{"compound": "CsLiB2C14", "space_group": "P2/m", "method": "r²SCAN", "E_form [eV atom⁻¹]": -0.13}
{"compound": "ZrTiCo2", "space_group": "Fm-3m", "method": "r²SCAN", "E_form [eV atom⁻¹]": -0.32}